DFT results

When ordered Ge0.5Si1.5MoN4 (space group P3m1) is calculated with r²SCAN, the formation energy is -0.90 eV per atom.
When SiC (R3m) is measured, the density is 3.21 g/cm³ (15R). When SiC (phase not stated) is measured, the cohesive energy is 283 kcal/mol (heat of vaporization). We ran PBE on 15R-SiC and found that its mass per unit volume is 3.17 g/cc, its decomposition energy (negative if stable) is -204 meV/atom and its atomization energy per atom is 6.41 eV per atom.
When Fe2CoIr (space group Imm2) (spin-paired calculation) is calculated with r2SCAN+rVV10, the V/N is 11.3 Å³/atom.
When ordered Sr0.5Ca0.5FeO2 (space group I4/mmm) is calculated with r2SCAN+U+rVV10, the V/N is 13.0 Å³/atom.